Q: What does DFT-PBEsol give for a Na_Zr center in Zr₂V₃Cr in #166 (sublattice concentration 1/8)?
A: The density of states N(E) averaged over approximately E_F ± 0.4 eV is 1.420 states/eV per atom.

Task: estimate the HISS result for an As_Te center (site 2 of 2) in BaSrTe₂ in #160 (sublattice concentration 1/14).
Answer: net spin magnetisation per cell 1 Bohr magnetons

Q: What does DFT-HSE06 give for the β-TaNO (110) surface (10.5 Å slab)?
A: The average nearest-neighbor distance is 1.982 Å, the slab thickness between the outermost nuclei is 9.166 Å and the minimum nearest-neighbour distance is 1.880 Å.

Q: What does optB86b-vdW give for the Fr₂NbBr₆ (111) surface in #225 (12.4 Å slab)?
A: The vacuum work function is 4.08 eV.

Task: estimate the DFT-r2SCAN result for the Pb₅Se₃Te₂ (010) surface in #71 (6.3 Å slab).
Answer: ionisation energy 4.49 eV

Task: estimate the DFT-r2SCAN result for Ti₄Nb₃VN₈ in #8.
Answer: density of states N(E) averaged over approximately E_F ± 0.4 eV 0.430 states/eV per atom

Task: estimate the r²SCAN+D3(BJ) result for Sr2Zn4AlGe3 in P-4m2.
Answer: density of states N(E) averaged over approximately E_F ± 0.4 eV 0.205 states/eV per atom

Task: estimate the TASK result for P substituting for S (next to 1 Hf and 2 Sn) in a sheet of HfSnS4 (6.25% P) (remark: doubtful).
Answer: ionisation energy 6.84 eV